Q: What does PBE give for Li3PS4 (#217)?
A: The crystal density is 2.08 g/cc, the decomposition energy (negative if stable) is 75 meV per atom and the cohesive energy E_c is 3.44 eV per atom.

Q: What does PBE give for Y2CrH6 (#225)?
A: The net magnetization is 0.00 μB/atom.

Q: What does HSE06 give for Rb2CuInCl6 (Cmcm)?
A: The computed bandgap energy is 0.47 eV.

Task: estimate the r²SCAN+U result for Li2FeAlO4 (#20).
Answer: crystal density 3.03 g/cc and decomposition energy (negative if stable) 44 meV per atom